Simulation summary

With HSE06, we obtain for AlRuO₄ (space group P2₁/c, monoclinic) a calculated band gap of 1.76 eV.
With r2SCAN, we obtain for TlBiO3 (space group R-3) a G of 16 GPa and a Young's modulus of 40 GPa.
Calculations on Zr₂NiAl₃ (space group R-3m, rhombohedral) with r2SCAN yield a largest local moment of 0.44 μB, a μ_0M_s of 0.00 T, an absolute DOS spin polarization at E_F of 0.00 % and an energy advantage of parallel spin alignment over the best alternative arrangement of -21 meV per magnetic atom.
Calculations on the (105) facet of Sc₃As₂Se (space group Immm, orthorhombic) with r2SCAN yield a surface formation energy of 0.85 J m⁻².
With PBEsol, we obtain for TiSe (space group P6₃/mmc, hexagonal) a density ρ of 6.39 g/cm3, an E_hull (compound itself excluded from the hull) of 51 meV atom⁻¹ and a DOS at the Fermi level of 0.63 per eV per atom.
Calculations on As on the Te site in In₇Te₁₀ (space group R32, rhombohedral) with r²SCAN+rVV10, against HSE06's band edges yield a position of the defect's donor level below E_CBM of 0.69 eV, an acceptor transition level relative to the valence band maximum of 1.03 eV and a deepest defect level measured from the nearest band edge of 0.69 eV.
With optB86b-vdW, we obtain for Na₂CdSn (space group P6₃/mmc, hexagonal) a total magnetic moment per atom of 0.00 μB per atom.
With RPBE, we obtain for the (010) surface of SrCu4Si (space group Cmmm) (slab: large) an energy of sulfur adsorption with the revised Perdew–Burke–Ernzerhof (RPBE) functional of -1.77 eV.
Calculations on Cu₁₆Zn₈Ge₇SiS₃₂ (space group P-42m, tetragonal) with r²SCANh yield a calculated electronic band gap E_g with SOC included of 1.58 eV, a density ρ of 4.36 g/cm3 and an E_hull (compound itself excluded from the hull) of 4 meV atom⁻¹.
With r2SCAN, we obtain for Ir₂B (space group P6₃/mmc, hexagonal) a total magnetic moment per atom of 0.00 μB per atom.
Calculations on BaSrZrSnO₆ (space group P4/nmm, tetragonal) with r²SCAN+rVV10 yield an atomic volume of 14.1 A^3/atom.
With HSE06, we obtain for NdMnO₄ (space group I4₁/amd, tetragonal) (remark: 4f levels left out) a calculated direct band gap of 3.36 eV.